Calculated properties

At the HSE06 level, C_N–Si_N in beta-Si3N4 (space group P6_3/m, hexagonal) (lowest-energy configuration for each charge state) (remark: the pair may not be bound; not checked against measurements) shows a lowest principal elastic dipole moment at charge -2 and E_F = E_v (positive sign: defect expands the lattice) of 5.6 eV, an intermediate principal value of the force dipole tensor (elastic dipole, positive for dilation of the crystal) in the -2 charge state, E_F at the valence band top of 31.9 eV and a largest principal value of the elastic dipole tensor in charge state -2 with the Fermi level at the VBM (positive for lattice expansion) of 38.6 eV.
At the HSE06 level, In_Zn–Li_Zn in wurtzite ZnO (space group P6_3mc, hexagonal) (lowest-energy configuration for each charge state) (remark: not checked against measurements) shows a P_min (q = 0), lowest principal value of the elastic dipole tensor P_ij (P > 0 for expansion) of 1.7 eV, a P_2 (q = 0), elastic dipole tensor eigenvalue with P_1 ≤ P_2 ≤ P_3 (positive for expansion) of 3.6 eV and a P_1 in the 0 charge state (elastic dipole principal values ordered P_1 ≥ P_2 ≥ P_3, positive for dilatation of the crystal) of 3.9 eV.
At the HSE06 level, F_O–Li_Be in bromellite (BeO) (lowest-energy configuration for each charge state) (remark: not checked against measurements) shows a P_min (q = 0), lowest principal value of the elastic dipole tensor P_ij (P > 0 for expansion) of 6.6 eV, a P_2 (q = 0), elastic dipole tensor eigenvalue with P_1 ≤ P_2 ≤ P_3 (positive for expansion) of 7.5 eV and a P_1 in the 0 charge state (elastic dipole principal values ordered P_1 ≥ P_2 ≥ P_3, positive for dilatation of the crystal) of 8.1 eV.
According to HSE06, a defect pair of Si-site Be and Si-site vanadium in 4H-SiC (space group P6_3mc, hexagonal) (lowest-energy configuration for each charge state) (remark: not checked against measurements) has a lowest principal elastic dipole moment at charge -1 and E_F = E_v (positive sign: defect expands the lattice) of -1.3 eV, an intermediate principal value of the force dipole tensor (elastic dipole, positive for dilation of the crystal) in the -1 charge state, E_F at the valence band top of 1.3 eV and a largest principal value of the elastic dipole tensor in charge state -1 with the Fermi level at the VBM (positive for lattice expansion) of 3.3 eV.
At the r2SCAN level, Hf_La–O_i in hexagonal La2O3 (space group P-3m1, trigonal) (lowest-energy configuration for each charge state) (remark: not checked against measurements) shows a lowest principal elastic dipole moment at charge +1 and E_F = E_v (positive sign: defect expands the lattice) of -4.7 eV, an intermediate principal value of the force dipole tensor (elastic dipole, positive for dilation of the crystal) in the +1 charge state, E_F at the valence band top of -1.7 eV and a largest principal value of the elastic dipole tensor in charge state +1 with the Fermi level at the VBM (positive for lattice expansion) of 8.2 eV.
At the DD-r²SCAN level, B_Ga–Fe_Ga in hexagonal GaN (lowest-energy configuration for each charge state) (remark: not checked against measurements) shows a P_min (q = 0), lowest principal value of the elastic dipole tensor P_ij (P > 0 for expansion) of -16.1 eV, a P_2 (q = 0), elastic dipole tensor eigenvalue with P_1 ≤ P_2 ≤ P_3 (positive for expansion) of -16.0 eV and a P_1 in the 0 charge state (elastic dipole principal values ordered P_1 ≥ P_2 ≥ P_3, positive for dilatation of the crystal) of -14.6 eV.
At the r2SCAN level, Ca on Hf's site next to interstitial H in monoclinic HfO2 (space group P21/c) (in its lowest form at each charge) (remark: not checked against measurements) shows a lowest principal elastic dipole moment at charge -1 and E_F = E_v (positive sign: defect expands the lattice) of 6.4 eV, an intermediate principal value of the force dipole tensor (elastic dipole, positive for dilation of the crystal) in the -1 charge state, E_F at the valence band top of 8.3 eV and a largest principal value of the elastic dipole tensor in charge state -1 with the Fermi level at the VBM (positive for lattice expansion) of 17.1 eV.
According to r2SCAN, O_F–O_F in alpha-CaF2 (lowest-energy configuration for each charge state) (remark: the supercell may bias an open shell's anisotropy; not checked against measurements) has a lowest principal elastic dipole moment at charge +2 and E_F = E_v (positive sign: defect expands the lattice) of 5.3 eV, an intermediate principal value of the force dipole tensor (elastic dipole, positive for dilation of the crystal) in the +2 charge state, E_F at the valence band top of 7.7 eV and a largest principal value of the elastic dipole tensor in charge state +2 with the Fermi level at the VBM (positive for lattice expansion) of 11.4 eV.